Calculated properties

Calculations on a (110) film of Hf2RhZn (about 9 Å thick, with Au for the outermost Rh) with DFT-PBEsol yield a work function Φ of 4.50 eV.
With DFT-HSE06, we obtain for a (001) slab of Rh2WO6 (rhodium tungsten oxide) (space group P42/mnm) (13.5 Å thin film) (remark: doubtful: this k-mesh is coarse for a metal) a CBM depth below vacuum of 3.67 eV.